Simulation summary

Within HSEsol, Ca2MgZn3 (R-3m) is found to have a DOS within ~0.4 eV of EF of 0.482 states/eV per atom.
Mg3La2YAg3 (Amm2) was studied in HSE12, where its DOS within ~0.4 eV of EF equals 0.640 states/eV per atom.